DFT results

AM05 gives rocksalt MgO a compression modulus of 142 GPa. Experiment gives it a bulk modulus of 159.9 GPa (periclase, single crystal, 298 K, isothermal, ultrasonic interferometry).
PET-OMat-S (machine-learned potential) predicts that orthorhombic PdAgSn8 (C222, #21) has a V/N of 25.8 Å^3/atom.